First-principles data

PtAuAl₄ in P4/mmm by rMS-RPBEl (remark: doubtful: the cell and its end members may not have kept one structure) => mixing enthalpy with respect to Fm3̄m AuAl₂ and Fm3̄m PtAl₂ 1.358 meV/atom